DFT results

We ran DFT-PBE on a sheet of BiSbI3Br3 (remark: doubtful) and found that its CBM depth below vacuum is 4.2 eV.
When the ordered Hg₀.₅Zn₀.₅S (112̄0) surface (R3m, No. 160) (5.9 Å thick film) is calculated with DFT-PBE, the CBM depth below vacuum is 3.9 eV.
We ran HSE03 on the rutile germania (100) surface (11.1 Å thick film) and found that its CBM depth below vacuum is 5.9 eV.
When a freestanding sheet of boron trioxide (R3̄c, No. 167) (2 monolayers) is calculated with r²SCAN+rVV10, the CBM depth below vacuum is 1.7 eV.
We ran DFT-PBE on a sheet of Ga2TeSe (remark: doubtful) and found that its CBM depth below vacuum is 4.3 eV.
When a freestanding sheet of ReTaS₄ (Pm, No. 6) (thickness 1 layer) is calculated with r²SCAN+rVV10, the CBM depth below vacuum is 4.5 eV.
We ran DFT-PBEsol on a freestanding sheet of ordered Hf₀.₅Zr₀.₅Se₁.₅S₀.₅ and found that its CBM depth below vacuum is 5.3 eV.
When a freestanding sheet of GaIn₄AlSe₆ is calculated with DFT-PBE (remark: doubtful), the CBM depth below vacuum is 4.2 eV.
When the silver copper sulfide (010) surface (Cmcm, No. 63) (6.7 Å thick film) is calculated with DFT-r2SCAN, the CBM depth below vacuum is 4.3 eV.
We ran DFT-PBEsol on the (110) surface of Sc2InN3 (I4/mmm) (6.8 Å film) and found that its CBM depth below vacuum is 2.8 eV.
When the (001) surface of ZrO2 (Pnma) (4.8 Å film) is calculated with DFT-r2SCAN, the CBM depth below vacuum is 2.3 eV. Measurements on ZrO2 (phase not stated) find an electron affinity of 2.07 eV.
We ran SCAN on the alpha-cristobalite silicon dioxide (001) surface (7.1 Å thick film) and found that its CBM depth below vacuum is 4.6 eV. Experimentally, SiO2 (amorphous) has an electron affinity of 0.9 eV (300 K, approximate).
When a freestanding sheet of BiSnSbTe₄ (R3m, No. 160) (thickness 1 layer) is calculated with rev-vdW-DF2, the CBM depth below vacuum is 4.5 eV.
We ran HSE06@PBE on the (010) surface of InGaS3 (Cm) (5.8 Å film) and found that its CBM depth below vacuum is 4.1 eV.
We ran r²SCAN+D3(BJ) on a freestanding sheet of ordered GaSe₀.₅S₀.₅ (C2/m, No. 12) (2 monolayers) and found that its CBM depth below vacuum is 3.6 eV.
We ran DFT-PBEsol on the (110) surface of beta-Y2Si2O7 (C2/m) (10.7 Å film) and found that its CBM depth below vacuum is 2.1 eV.
When the magnesium telluride (101̄0) surface (P6₃mc, No. 186) (7.9 Å thick film) is calculated with PBE+D3, the CBM depth below vacuum is 3.8 eV.
When the (001) surface of α-cristobalite-like CO2 (P41212) (4.2 Å film) is calculated with DFT-PBEsol, the CBM depth below vacuum is 3.8 eV.
When the monoclinic silver(I) carbonate (001) surface (14.8 Å thick film) is calculated with DFT-r2SCAN, the CBM depth below vacuum is 5.4 eV.
When the Ba₂RbPCl₂ (112̄0) surface (P6̄m2, No. 187) (4.5 Å thick film) is calculated with PBE0@PBE, the CBM depth below vacuum is 1.4 eV.
We ran DFT (LDA) on the (010) surface of MgSnO2 (P21/m) (5.3 Å film) and found that its CBM depth below vacuum is 3.3 eV.
We ran DFT-r2SCAN on the rock salt barium sulphide (001) surface (Fm3̄m, No. 225) (12.9 Å thick film) and found that its CBM depth below vacuum is 1.9 eV. In the lab, BaS (cubic, Fm-3m) shows an electron affinity of 0.84 eV (800 K).
We ran DFT-HSE06 on a freestanding sheet of PtSn₂S₄Se₂ and found that its CBM depth below vacuum is 4.6 eV.
We ran HSE06@PBE on the 3C-silicon carbide (110) surface (F4̄3m, No. 216) (slab thickness 13.9 Å, H-passivated) and found that its CBM depth below vacuum is 3.1 eV.
We ran HSEsol on the YbBaPBr (112̄0) surface (R3m, No. 160) (8.9 Å thick film) (remark: 4f levels left out) and found that its CBM depth below vacuum is 2.0 eV.
We ran DFT-PBE on the ordered Cd₀.₅Hg₀.₅S (112̄0) surface (P3m1, No. 156) (8.4 Å thick film) and found that its CBM depth below vacuum is 4.6 eV.
We ran DFT-PBEsol on the zircon-type hafnium orthosilicate (110) surface (11.6 Å thick film) and found that its CBM depth below vacuum is 3.3 eV.
We ran optB88-vdW on the Ge₅Si (010) surface (Imm2, No. 44) (slab thickness 18.2 Å, H-passivated) and found that its CBM depth below vacuum is 4.0 eV.
We ran revPBE on the AgLi₂Cl₃ (010) surface (Immm, No. 71) (7.9 Å thick film) and found that its CBM depth below vacuum is 2.4 eV.
We ran DFT-r2SCAN on the AlBN₂ (112̄0) surface (P3m1, No. 156) (10.0 Å thick film) and found that its CBM depth below vacuum is 2.2 eV.
When the ordered Hf₀.₅Zr₀.₅O₂ (100) surface (Pmmn, No. 59) (3.6 Å thick film) is calculated with DFT-PBE, the CBM depth below vacuum is 2.6 eV.
We ran DFT-PBE on a freestanding sheet of silicon phosphide and found that its CBM depth below vacuum is 4.0 eV.